DFT results

According to r2SCAN meta-GGA, an O atom (bonded to 2 Ga and 1 Zn; 3.02 Å from the defect) at an O vacancy (charge +2; the missing O was bonded to 4 Zn; nearest metals Zn at 2.4 Å, Zn at 2.8 Å, Zn at 3.0 Å, Zn at 3.1 Å and Ga at 3.6 Å) in amorphous indium gallium zinc oxide with an atomic ratio of In:Ga:Zn = 1:3:6 (remark: such values missed their lab check; a learned potential made the glass; includes a lasting rearrangement of the glass) has a ¹⁷O QCC (C_Q) of 5.50 MHz and an asymmetry parameter η of the electric field gradient tensor of 0.36. According to rev-vdW-DF2, atomic O adsorbed on Ir(211) precovered with 1.6 hfac per nm² (1.82 nm² cell, hfac: hexafluoroacetylacetonate) (remark: this method missed its lab check on clean surfaces) has a formation energy relative to H₂O(g) and H₂(g) of 0.02 eV.